We ran PBEsol on tetragonal intermetallic WCu2Ag in P4/mmm, No. 123 and found that its ρ(300 K) is 11 μΩ-cm.

We ran PBEsol on HfNbBN in R3m and found that its ρ(300 K) is 27 μΩ-cm.

When TaNb2Ga in P4/mmm is calculated with PBEsol, the ρ(300 K) is 21 μΩ-cm.

We ran r2SCAN on tetragonal intermetallic MgPdZn2 in P4/mmm, No. 123 and found that its ρ(300 K) is 7 μΩ-cm.

When MgZnGa in F-43m is calculated with r2SCAN, the ρ(300 K) is 7 μΩ-cm.

We ran r2SCAN on tetragonal HfTaV2Ge2 (hafnium tantalum vanadium germanide) in P4mm, No. 99 and found that its ρ(300 K) is 25 μΩ-cm.

When BaZn4GeSi2 in P4/mmm is calculated with PBEsol, the ρ(300 K) is 30 μΩ-cm.

When tetragonal intermetallic Y2AgAl7 in P-4m2, No. 115 is calculated with PBEsol, the ρ(300 K) is 43 μΩ-cm.

We ran PBEsol on orthorhombic intermetallic MgHf2Pt2 in Immm, No. 71 and found that its ρ(300 K) is 45 μΩ-cm.

When tetragonal intermetallic Nb3Ru4Ag in I4/mmm, No. 139 is calculated with PBEsol, the ρ(300 K) is 42 μΩ-cm.

We ran PBEsol on monoclinic BaLaN4 (barium lanthanum nitride) in C2, No. 5 and found that its ρ(300 K) is 22 μΩ-cm.

We ran r2SCAN on hexagonal CoSe (cobalt selenide) in P63/mmc, No. 194 and found that its ρ(300 K) is 31 μΩ-cm.